1. rh-indium(III) oxide, neutral In monovacancy (VIn), 30 atoms per supercell: vdW-DF net spin magnetization integrated over the cell 3 μ_B, maximum spin magnetic moment on a single atom 0.585 μ_B
2. ZrSi3O8 (P3), neutral Si monovacancy (VSi) (site 3 of 3), 36 atoms per supercell: PBE+rVV10L net spin magnetization integrated over the cell 2 μ_B, maximum spin magnetic moment on a single atom 0.491 μ_B
3. HfZr3Sn4Te16, sheet: DFT-PBEsol DOS within ~0.4 eV of EF 0.394 states/eV per atom
4. HfZr3O8 (P-4m2), neutral O vacancy (site 2 of 4), 48-atom cell, from the pure elements: DFT-PBEsol E_f 6.3 eV
5. MoW2Si6 (C2/m), (001)-oriented surface, 4.5 Å thick film: MACE-MPA-0 (machine-learned potential) surface formation energy 2.3 J m⁻²
6. silicon carbide (R-3m), (11-20)-oriented surface, 7.7 Å thick film: non-SCC DFTB (tight binding) surface formation energy 2.4 J m⁻² [experimental value: SiC (phase not stated): mean surface energy = 2.8 J/m² (ceramic)]
7. Mo3S4Se2 (Cm): PBE+D3(BJ) average interlayer spacing 6.130 Å
8. SnHfS2Se2 (Pm), neutral Se-on-Sn antisite defect (SeSn), 24 atoms per supercell: PBE+D3(BJ) mean outward relaxation of the nearest neighbours around the defect -0.019 Å, largest displacement magnitude among host-lattice atoms 0.124 Å
9. NaLi3B4O8 (P1): DFT-PBEsol heat of formation -2.4 eV/atom
10. Pt4SnSe10 (C2/m): PBE+D3(BJ) calculated band gap 0.0 eV
11. Pb, (001) film, about 7 Å thick, with Ge for the outermost Pb: BLYP (remark: doubtful) DOS within ~0.2 eV of EF 0.964 states/eV per atom
12. Ruddlesden–Popper Zr2Ba3O7, neutral Ba monovacancy (VBa) (9-fold site), 24 atoms per supercell: DFT-PBEsol calculated max. energy gap near EF 3.170 eV, calculated ε(lowest unoccupied) − ε(highest occupied) 0.000 eV
13. SrRuO3 (Cmcm), N substituting for O (5-fold site), 16.7% N: DFT-r2SCAN DOS within ~0.4 eV of EF 0.546 states/eV per atom
14. Mg6SiSnGe (Imm2): PBE+D3(BJ) heat of formation -0.2 eV/atom
15. indium (P63/mmc): revPBE DOS within ~0.2 eV of EF 0.484 states/eV per atom
16. iron(II) selenide, As at the Se position (AsSe) in a sheet, 25% As doping: DFT (LDA) (remark: doubtful) DOS within ~0.4 eV of EF 0.916 states/eV per atom, net spin magnetization integrated over the cell 0.003 μ_B, maximum spin magnetic moment on a single atom 0.001 μ_B